DFT results

compound; space group; system; functional; remark; energy of NH3's fragments side by side in r2SCAN [eV]
Tm3Cu4Ge4; Immm; (121) surface plane; DFT-r2SCAN; on (121), nearest to Cu and Ge; -0.93